Simulation summary

LiPbSi in P6₃/mmc, #194; LDA (remark: without LO-TO splitting); highest phonon wavenumber at q = 0 (without LO–TO splitting): 325 1/cm
In₄PbSi in R3m, #160; MACE-MPA-0 (machine-learned potential) (remark: without LO-TO splitting); highest phonon wavenumber at q = 0 (without LO–TO splitting): 176 1/cm
marcasite-type As₂Ru in Pnnm, #58, +0.8% biaxial strain in the (001) plane; MACE-MPA-0 (machine-learned potential) (remark: without LO-TO splitting); highest phonon wavenumber at q = 0 (without LO–TO splitting): 250 1/cm
ordered Cd₀.₅Hg₀.₅Te in P3m1, #156, -0.5% uniaxial strain along [11-20]; Stillinger-Weber (force field) (remark: without LO-TO splitting); highest phonon wavenumber at q = 0 (without LO–TO splitting): 198 1/cm